According to hybrid DFT (HSE06), BaZn(BO3)F in P-6 (carriers: both) has a minimum same-k energy spacing from the lowest conduction band to the next near the conduction band minimum in HSE06 of 2.44 eV, a min[E_CB2(k) − E_CB1(k)] for k near the CBM (HSE06, up to 5 eV) of 2.44 eV, a hole mass mh along the lowest-mass direction with the HSE06 hybrid functional of 1.84 mₑ, a mh* in the heaviest direction (HSE06) of 7.66 mₑ, a density of states effective mass of holes calculated with the HSE06 hybrid functional of 3.29 mₑ and an assured hole density-of-states effective mass (HSE06) of 3.29 mₑ.
According to hybrid DFT (HSE06), Hg3SbBr2Cl in Pm (carriers: both) has a minimum same-k energy spacing from the lowest conduction band to the next near the conduction band minimum in HSE06 of 0.79 eV, a min[E_CB2(k) − E_CB1(k)] for k near the CBM (HSE06, up to 5 eV) of 0.79 eV, a hole mass mh along the lowest-mass direction with the HSE06 hybrid functional of 0.09 mₑ, a mh* in the heaviest direction (HSE06) of 2.44 mₑ, a density of states effective mass of holes calculated with the HSE06 hybrid functional of 0.59 mₑ and an assured hole density-of-states effective mass (HSE06) of 0.59 mₑ.
At the hybrid DFT (HSE06) level, ZnAlAsSe in R3m (carriers: electrons) shows a minimum same-k energy spacing from the lowest conduction band to the next near the conduction band minimum in HSE06 of 0.81 eV and a min[E_CB2(k) − E_CB1(k)] for k near the CBM (HSE06, up to 5 eV) of 0.81 eV.
At the hybrid DFT (HSE06) level, LiSbF6 in R-3 (remark: or more) shows a minimum same-k energy spacing from the lowest conduction band to the next near the conduction band minimum in HSE06 of 3 eV and a min[E_CB2(k) − E_CB1(k)] for k near the CBM (HSE06, up to 5 eV) of 5.00 eV.
According to hybrid DFT (HSE06), K2Zn2O3 in P21/c (remark: or more) has a minimum same-k energy spacing from the lowest conduction band to the next near the conduction band minimum in HSE06 of 3 eV.
At the hybrid DFT (HSE06) level, ZnInON in Pca21 (remark: or more) shows a minimum same-k energy spacing from the lowest conduction band to the next near the conduction band minimum in HSE06 of 3 eV.